DFT results

FePtCu₂ in No. 99 / v2-sregTM / magnetization M: 0.8 Bohr magnetons per atom
RbPbSbCl₆ in No. 149, neutral oxygen at an interstitial site (Oᵢ), 27-atom cell / DD-RSH-CAM (remark: doubtful: the step to a band edge, which was taken from another method's bands, may not hold here) / theoretical maximum gap around the Fermi energy: 5.238 eV / theoretical energy gap between occupied and unoccupied states: 5.238 eV
Si₃Ge₂Sn in No. 8 / PET-OMat-S (machine-learned potential) / elastic-constant Debye temperature T_D: 373.8 K
Cu₂Al₃ in No. 164, iron-on-copper substitution (FeCu), 1 in 12 / OFR2 (remark: doubtful: it includes the strain energy of another functional's geometry) / ΔE_sub: -1.2 eV
SrCu₂O₃ in No. 65 / HISS / DOS near E_F (about ±0.4 eV): 0.223 states/eV per atom
Ag₂CuSnS₄ in No. 82, indium-on-tin substitution (InSn), 1 in 4 / AM05 / DOS near E_F (about ±0.4 eV): 0.585 states/eV per atom
Ti₃Pt₂NiGe₃ in No. 44 / DFT-HSE06 / lattice parameter along the a axis: 4.114 Å / b-axis length: 12.34 Å / length of lattice vector c: 5.854 Å / mass density: 9.056 g/cm3 / ⟨d_NN⟩: 2.479 Å / mean separation ⟨d⟩ between titanium and its 10 closest neighbors: 2.759 Å
Li₅AgO₄ in No. 12 / N12-SX / median optical transition energy E_med: 6.678 eV